YbAg2Si2 (I4/mmm) was studied in r2SCAN, where its lattice constant a equals 4.168 Å, its lattice constant c equals 10.66 Å, its density equals 7.981 g/cm³, its mean distance to the nearest neighbour equals 2.574 Å and its shortest distance between two atoms equals 2.271 Å.

A (100)-oriented film of PtSSi (~9 Å thick, outermost S replaced by Se) was studied in MS-B86bl, where its electron affinity equals 4.5 eV.

RbK2LaBr6 (R3) was studied in MS1, where its theoretical widest gap near the Fermi level equals 4.678 eV and its theoretical gap between filled and empty levels equals 4.678 eV.

Within HISS, B substituting for Ga (site 1 of 4) in monoclinic AlGa4InP6 (C2) (sublattice concentration 1/12) is found to have a theoretical widest gap near the Fermi level of 2.466 eV and a theoretical gap between filled and empty levels of 2.466 eV.

The (0 1 0) surface plane of orthorhombic AlAuCaSr (Amm2) (film 8.7 angstroms in thickness) was studied in BLYP, where its work function equals 1.7 eV.

Within r2SCAN, the (1 0 0) surface plane of tetragonal InPtRhSc (I-4m2) (film 6.4 angstroms in thickness) is found to have a mean distance to the nearest neighbour of 2.684 Å, a distance between the film's outermost nuclei of 5.000 Å and a shortest distance between two atoms of 2.544 Å.

The (0 1 0) surface plane of orthorhombic Te (P212121) (film 8.5 angstroms in thickness) was studied in PBEsol, where its theoretical smallest direct gap equals 0.517 eV. When bulk Te (P3121) is measured, the band gap is 0.32 eV (300 K, direct).

A neutral O vacancy (site 5 of 5) in monoclinic O5V2 (Cc) (28 atoms/cell) was studied in HSE06, where its theoretical gap between filled and empty levels equals 1.826 eV, its net spin moment of the cell equals 2 μB and its largest spin moment on one atom equals 0.987 μB.

Within PBEsol, Ta substituting for U in cubic AgCu4U (F-43m) (sublattice concentration 1/4) (remark: not the ground state; doubtful) is found to have a substitution energy of -0.3 eV.

Within HSEsol, the (1 0 0) surface plane of tetragonal B2CRh2Y (I4/mmm) (film 9.4 angstroms in thickness) is found to have a work function of 4.3 eV.

Within HISS, the (1 0 0) surface plane of orthorhombic CaMnOS (Cmc21) (film 9.4 angstroms in thickness) (remark: not the ground state) is found to have an ionization energy of 5.2 eV.

Within HSE06, Ga substituting for Sn (site 1 of 3) in monoclinic ordered Sn0.1875Si0.3125Ge0.5 (Pm) (sublattice concentration 1/6) is found to have a theoretical widest gap near the Fermi level of 0.260 eV and a theoretical gap between filled and empty levels of 0.000 eV.